Calculated properties

Crystal & Space group & System & Theory & Result \\
\hline
Ni$_{31}$Si$_{12}$(10-11) slab & P321 & nonmagnetic calculation & DFT (r2SCAN) & E$_{surf}$ 2.29 J m⁻² \\
BiNb$_{2}$O$_{6}$ & C2/m & - & DFT (r2SCAN) & calculated band gap E$_{g}$ 0.00 eV \\